{"formula": "t-zirconia", "case": "+1% axial strain along [001] at fixed cross-section", "xc": "DFT (PBEsol)", "calculated smallest valence-to-conduction band gap at the same k-point [eV]": 4.108, "experimental value": "ZrO2 (tetragonal, P42/nmc): smallest direct gap 5.87 eV (film, nanostructure, 5 nm layers in Al2O3 nanolaminate, Al2O3 absorption subtracted, optical transmission and reflection)"}
{"formula": "TaRuCN", "sg": "#156", "xc": "DFT (PBE)", "remark": "doubtful: it includes the strain energy of another functional's geometry", "enthalpy of formation [eV/atom]": -0.11}